DFT results

* gaseous BMe3(NCMe), name: (acetonitrile)trimethylboron: CCSD(T)//ωB97X-D3(BJ) (remark: not checked against measurements) vertical ionization energy 9.45 eV, adiabatic ionization energy 8.25 eV, adiabatic electron affinity 0.24 eV, anion vertical detachment energy 1.50 eV
* layered hexagonal (held flat) Al0.83Sc0.17N with compensating vacancies on 2.08% of the cation sites and compensating vacancies on 2.08% of the N sites, zero stress, one Al₃₉Sc₈N₄₇ special quasirandom structure (SQS): DFT (PBEsol) lattice constant a 3.362 Å, lattice constant c 4.235 Å
* α-quartz SiO2(0001) with 9.7 geminal silanols per nm², ordered monolayer of the aminosilane C12H29NSi (O-H* + R-SiMe2(NMe2) → O-SiMe2R* + HNMe2, R = octyl), 1.95 molecules per nm², 2 per cell: rev-vdW-DF2 (remark: this kind of calculation missed its lab check; such changes were mostly too negative) change in work function on coating (the step in the vacuum level, with no band bending) -0.91 eV
* N_O in a-InGaZnO₄, at an O site with original In–O bond lengths of 2.05, 2.06 and 2.12 Å, E_F at the CBM, referenced to ½N₂ and ½O₂: DD-PBE0 (remark: a learned potential made the glass; not checked against measurements, and a related check on crystals missed; a single hole may be bound too weakly; one site in one model) formation energy (charge 0) 4.63 eV
* NH₂NH coadsorbed with acac on Rh(111) (acac preadsorbed at 1.3 nm⁻²), 1.57 nm² cell, acac: acetylacetonate: optB88-vdW//rev-vdW-DF2 (remark: the same calculation in rev-vdW-DF2 missed its lab check on clean surfaces; the clean surface's cell may differ in width) change in adsorption energy from the clean surface (positive if weaker) -0.08 eV
* Si-doped Ge (Fd-3m, 8.1×10²⁰ cm⁻³, 1.85 at.% substitutional Si), periodic charge-neutral doping, pristine r2SCAN lattice constants, SOC not included, using the L-valley conduction band edge: LAK on r2SCAN geometries (remark: not checked against measurements) energy of the conduction valley at Γ relative to the band edge (undoped host) 0.032 eV, change on doping in the energy of the conduction valley at Γ relative to the band edge 0.016 eV, energy of the conduction valley at 0.81 of the way from Γ to X relative to the band edge (undoped host) 0.300 eV, change on doping in the energy of the conduction valley at 0.81 of the way from Γ to X relative to the band edge -0.018 eV
* CHNH₂(ads) on Al-terminated CuAl₂(001), θ phase: r2SCAN+rVV10//rev-vdW-DF2 (remark: the same calculation in rev-vdW-DF2 missed its lab check) formation energy (against CH4(g), NH3(g) and H2(g)) 0.28 eV
* a-Ta₂O₅ slab with 4.7 surface OH per nm², reaction HfCp(OMe)3 → Hf(C5H5)(OMe)2* + OMe* (HfCp(OMe)3 = (cyclopentadienyl)trimethoxohafnium), 1.27 nm² supercell: ωB97M-V//r2SCAN+rVV10 (remark: r2SCAN+rVV10 missed its lab check on barriers; crowded by its periodic images; one patch of a glass that a learned potential made; the saddle may be that of another motion; the slab has a lower form) transition-state energy (relative to the separated reactants) -1.74 eV
* amorphous phase of In-Ga-Zn-O with 2:2:1 cation stoichiometry, Ga atom (bonded to 5 O; 3.87 Å from the defect) at interstitial H (charge +1; as a hydroxyl; nearest metals Ga at 2.3 Å, Ga at 2.5 Å, Zn at 2.6 Å, In at 2.7 Å and Zn at 3.2 Å): LAK on r2SCAN geometries (remark: such values missed their lab check; a learned potential made the glass) quadrupole coupling C_Q of ⁷¹Ga -20.4 MHz
* NiAl (nickel monoaluminide) [Pm3̄m], [11̄1] step on the (110) surface, unreconstructed monolayer-high step modeled by a (4 3 1̄) vicinal slab with 8.2 Å terraces, at the Ni site having 12 neighbors within a radius of 2.98 Å: DFT (PBEsol) outward displacement from the bulk site (normal to the vicinal surface) 0.04 Å, mean change in its bond lengths from the bulk 0.1 %, centre of its occupied d states (relative to the Fermi level) -2.13 eV
* N_O in amorphous In-Zn oxide (In:Zn = 1:1), 4-fold O site, pre-defect In–O distances 2.08/2.09/2.26/2.33 Å: HSE06 (relaxed in HSE06) (remark: a learned potential made the glass; not checked against measurements, and a related check on crystals missed; one site in one model; includes a lasting rearrangement of the glass) transition level below conduction band (0/-1) 0.68 eV, transition level above valence band (0/-1) 1.33 eV
* atomic S/RuAl(110), clean surface, adsorbate surface density 1.00 × 10¹⁸ m⁻²: vdW-DF2 (remark: the same calculation in r2SCAN+rVV10 missed its lab check) adsorption energy (negative if bound) -4.52 eV
* single rhodium adatom on the (111) surface of TiN with a full monolayer of oxygen where the next nitrogen layer would be, no chemical reaction with the support: RPBE (remark: the same calculation in r2SCAN+rVV10 missed its lab check; an idealized termination) binding energy against the free atom (positive if bound) 1.60 eV
* Mg-doped m-Hf₀.₅Zr₀.₅O₂ (P21/c), 3.12 cat% Mg, with 1.56% compensating O vacancies, epitaxially strained to the (111) plane of the polar phase at -1% biaxial strain, in its own lowest-energy orientation, single Zr₁₆Hf₁₅MgO₆₃ SQS: HSE06 on r2SCAN+rVV10 geometries (remark: not checked against measurements; the monoclinic phase is strongly distorted) calculated band gap (counting any defect levels) 5.50 eV
* α-alumina [R3̄c], O vacancy next to substitutional C on the O site (V_O–C_O), charge -1, spin 1/2, about C1 symmetry, nucleus: C with 4 Al at 1.85 to 1.91 Å, part of the defect, 4.03 Å from the atom with the most spin: r2SCAN on HSE06 geometries (remark: in a test radical the isotropic part was over 25% off the all-electron value) isotropic ¹³C hyperfine coupling a 57.0 MHz, axial ¹³C hyperfine coupling b (A∥ = a + 2b) 20.1 MHz
* am-Ga₂O₃, O atom (bonded to 3 Ga; 3.26 Å from the defect) at an O vacancy (charge 0; the missing O was bonded to 3 Ga; nearest metals Ga at 1.1 Å, Ga at 1.7 Å, Ga at 2.6 Å, Ga at 3.1 Å and Ga at 3.5 Å): LAK on r2SCAN geometries (remark: such values missed their lab check; a learned potential made the glass) quadrupole coupling C_Q of ¹⁷O 6.38 MHz
* calcium- and hafnium-codoped wurtzite AlN, with 8.33% and 8.33% of cation sites occupied, respectively, (0001) film, -3% biaxial strain, one Al₄₀Ca₄Hf₄N₄₈ SQS, single-domain: DFT-LDA (remark: the same calculation in r2SCAN+rVV10 missed its lab check) piezoelectric constant d33,f of a clamped film (along its normal) 3.33 pm/V
* gas-phase ion-pair formation e⁻ + SiF3(NEtMe) → SiF3⁻ + NEtMe⁺ (rearranged) + e⁻: PBE0-D3(BJ)//ωB97X-D3(BJ) (remark: not checked against measurements) thermochemical threshold energy at 0 K 7.28 eV
* gas-phase ion-pair dissociation e⁻ + ZrCl₂(OH)₂ → ZrCl(OH)₂⁺ + Cl⁻ + e⁻: CCSD(T)//ωB97X-D3(BJ) (remark: not checked against measurements) thermochemical threshold energy at 0 K 8.44 eV
* Mo(110) with adsorbed BHCl: rev-vdW-DF2 shortest bond from adsorbate B to surface Mo 2.13 Å, shortest bond from adsorbate H to surface Mo 1.95 Å, shortest bond from adsorbate Cl to surface Mo 2.75 Å, B-H bond length within the adsorbate 1.28 Å, B-Cl bond length within the adsorbate 1.82 Å
* amorphous HfO2 with 6.7 OH per nm², reaction O-H* + RuCpEt(CO)2 → O-RuEt(CO)2* + CpH (RuCpEt(CO)2 = dicarbonyl(cyclopentadienyl)(ethyl)ruthenium), 1.19 nm² cell, gas at 10 Pa: transition-state theory on r2SCAN+rVV10 (remark: not checked against measurements; one patch of a glass that a learned potential made) Arrhenius activation energy of desorption of the gaseous product (250 °C) 0.54 eV, log10 of the prefactor of desorption of the gaseous product in s⁻¹ (250 °C) 17.4, log10 of the rate constant of desorption of the gaseous product in s⁻¹ (250 °C) 12.2
* W₅Si₃ (pentatungsten trisilicide) [I4/mcm], Si vacancy (V_Si): RPBE (remark: the same calculation in r2SCAN missed its lab check on diffusion in compounds) migration barrier (along c) 1.06 eV, activation energy of diffusion, formation plus migration (along c, stoichiometric crystal at 300 °C) 1.62 eV
* bare Cu(111), RuO4 adsorbed on a full inhibitor layer of butylphosphonic acid (bound by BuPO3H2 → PC4H10O3* + ½ H2; 5.4 per nm²), 1.48 nm² cell: r2SCAN+rVV10 (remark: not checked against measurements; the adsorbed precursor is ionized, so this holds only at about one per cell) molecular adsorption energy (negative if bound) -0.69 eV
* reaction Ru(Me-amd)2(CO)2(g) + 3 HCHO(g) → Ru(s) + 2 C2H4(g) + 4 HCN(g) + 5 CO(g) + 6 H2(g), Me-amd: N,N'-dimethylacetamidinate: optB88-vdW//rev-vdW-DF2 (remark: this method missed its lab check, putting depositions too far uphill) electronic reaction energy 10.71 eV, reaction free energy with each gas at 1 bar (200 °C) 0.31 eV, reaction free energy with each gas at 1 bar (300 °C) -1.49 eV, reaction free energy with each gas at 1 bar (400 °C) -3.29 eV
* CH₂CCHC(CH₂)O on the Si-terminated PtSi(011) surface (axes b < a < c): RPBE//rev-vdW-DF2 (remark: the same calculation in rev-vdW-DF2 missed its lab check) formation energy (against CH4(g), H2O(g) and H2(g)) 6.16 eV
* ferroelectric orthorhombic zirconia, Ti interstitial (Tiᵢ): hybrid DFT (HSE06) (remark: a lower state may be missing; less sure for a partly filled d or f shell; the host's gap may be too narrow; this method missed its lab check) transition level above valence band (+4/+3) 2.77 eV, transition level below conduction band (+4/+3) 2.76 eV, transition level above valence band (+3/+2) 3.48 eV, transition level below conduction band (+3/+2) 2.05 eV
* polar orthorhombic (Pca21) ZrO2 with Ti on 12.5% of the cation sites, (001) film at 0% biaxial strain, one quasi-random Zr28Ti4O64 cell, single domain, axis 1 the long one and 3 along the polarization as counted from fluorite: r2SCAN+rVV10 clamped-ion piezoelectric constant e33 0.66 C/m², internal-strain part of the piezoelectric constant e33 -3.54 C/m², clamped-ion elastic constant C33 431 GPa
* wurtzite AlN with Lu on 8.33% of the cation sites, (0001) film at -1% biaxial strain, one quasi-random Al44Lu4N48 cell, single domain: DFT (PBEsol) (remark: not checked against measurements) elastic constant C11 356 GPa, elastic constant C12 149 GPa, elastic constant C13 118 GPa, elastic constant C33 328 GPa, elastic constant C44 98 GPa
* amorphous phase of In-Ga-Zn-O with 3:1:1 cation stoichiometry, O atom (neighbours In at 2.10 Å (which has 5 O), In at 2.12 Å (6 O), In at 2.12 Å (5 O); 2.23 Å from the defect) at an O vacancy (charge +2; the missing O was bonded to 3 In; nearest metals In at 2.2 Å, In at 2.2 Å, In at 2.7 Å, In at 3.4 Å and In at 3.6 Å): r2SCAN with half a core hole (remark: such values missed their lab check; a learned potential made the glass; includes a lasting rearrangement of the glass) shift of the onset of the O K-edge absorption (relative to the same atom without the defect) 0.21 eV, shift of the centroid of the O K-edge absorption (relative to the same atom without the defect) -0.30 eV
* aqueous Si-O scission with HF as the etching species (Si(OSiH₃)(OH)₂-OSiH₃ cluster for SiO₂), plus 4 explicit H2O, etchant conc. 1 M, proceeding associatively: r2SCAN-D4/SMD//B3LYP-D4 (remark: this method missed its lab check) Gibbs energy barrier at 25 °C (largest rise from the reactants or any minimum reached first) 50.0 kJ/mol, log10 of the Eyring rate per bond in s⁻¹ (25 °C, 1 mol/L of etchant) 4.0
* unsupported 4-cation-layer Hf₀.₅Zr₀.₅O₂ (110) slab cleaved from the tetragonal P42/nmc phase, indices based on a 3.6 × 3.6 × 5.2 Å unit cell, alternating Hf/Zr layers, 2 substitution(s) of 2 F for one O per 26 Å² on each side: one-shot HSE06 on r2SCAN+rVV10 orbitals and geometries (remark: not checked against measurements; the film left that phase as it relaxed, and what it became depends on the search; the k-mesh can miss a band edge) ionisation energy (mean of both faces) 8.51 eV, electron affinity (mean of both faces) 2.82 eV, calculated band gap (counting any surface states) 5.68 eV
* N_O in amorphous In-Zn oxide (In:Zn = 1:3), O site, pre-defect bonds 1.99/2.02 Å to Zn and 2.13/2.30 Å to In, E_F = E_C, vs. ½N₂ and ½O₂: hybrid DFT (HSE06) (remark: a learned potential made the glass; not checked against measurements, and a related check on crystals missed; one site in one model) formation energy (charge +1) 5.98 eV, formation energy (charge -1) 3.68 eV